Computed values

DD-PBE0 on HSE06 geometries predicts that a Lu substitutional on Hf paired with a S substitutional on O in monoclinic HfO₂ (charge 0, spin 1/2, on the O site with 3 Hf at a mean 2.08 Å, about C1 symmetry, nucleus: O with 3 Hf at 2.12 to 2.24 Å and 1 Lu at 2.29 Å, 2.89 Å from the atom with the most spin) (remark: this charge is never the stable one) has an isotropic hyperfine interaction with the oxygen-17 nucleus of -14.6 MHz, a uniaxial hyperfine constant b of the oxygen-17 nucleus (A∥ = a + 2b) of -6.36 MHz, a C_Q(¹⁷O) of 0.28 MHz and a site spin magnetisation (Voronoi-cell integration) of 0.042 electrons.

r2SCAN on HSE06 geometries gives a Mg substitutional on Al paired with a vacancy on the O sublattice in theta-Al₂O₃ in C2/m, #12 (charge 0, spin 1/2, on the O site with 3 Al at a mean 1.83 Å and the Al site with 6 O at a mean 1.93 Å, about C1 symmetry, nucleus: O with 3 Al at 1.80 to 1.95 Å and 1 Mg at 2.10 Å, 4.24 Å from the atom with the most spin) (remark: this charge is never the stable one; in a test radical the isotropic part was over 25% off the all-electron value) an isotropic hyperfine interaction with the oxygen-17 nucleus of -16.5 MHz and a uniaxial hyperfine constant b of the oxygen-17 nucleus (A∥ = a + 2b) of -2.75 MHz.